Calculated properties

## orthorhombic ordered Hf1.5Ti1.5CrN4 [Immm, #71]
SCAN results
remark: doubtful: it includes the strain energy of another functional's geometry
mixing enthalpy with respect to P4/mmm Ti3CrN4 and P4/mmm Hf3CrN4: -56.23 meV per atom